Ba2LaGaTe5 (P-1) was studied in r2SCAN+rVV10, where its electron effective mass m* equals 0.55 m₀.

Within r2SCAN, Zr10VBi5 (I422) is found to have a shortest V–Bi bond length of 2.84 Å, a Zr–Zr nearest-neighbor distance of 2.84 Å, a shortest Zr–V bond length of 2.94 Å and a shortest Zr–Bi bond length of 3.00 Å.